r2SCAN+rVV10 predicts that Cu2CTe3 (P21/m, monoclinic) has a volume of 22.4 Å³ per atom. r2SCAN predicts that Fe24AsSe3S20 (Cmm2, orthorhombic) has a volume of 19.9 Å³ per atom. r2SCAN+rVV10 gives AuSn2SiAs3 (Pc, monoclinic) a volume of 23.1 Å³ per atom. r2SCAN gives Ta3B (Cmcm, orthorhombic) a volume of 14.7 Å³ per atom. PBEsol gives YFe2Ge2 (I4/mmm) a volume of 15.6 Å³ per atom. r2SCAN+rVV10 predicts that Sn2GeO4 (P21, monoclinic) has a volume of 13.4 Å³ per atom. r2SCAN predicts that Co3Pd5 (P4/nmm, tetragonal) has a volume of 13.6 Å³ per atom. r2SCAN predicts that Ru4C (R-3m, rhombohedral) (spin-paired calculation) has a volume of 12.1 Å³ per atom. SCAN predicts that BaCI (P-3m1, trigonal) has a volume of 37.1 Å³ per atom. r2SCAN+rVV10 gives ZnInAsTe (R3m, rhombohedral) a volume of 28.2 Å³ per atom. HSE06 gives TlMg2OsO6 (R3, rhombohedral) a volume of 11.2 Å³ per atom. r2SCAN+U predicts that Cu3MgFe8O16 (P-4m2, tetragonal) has a volume of 10.7 Å³ per atom.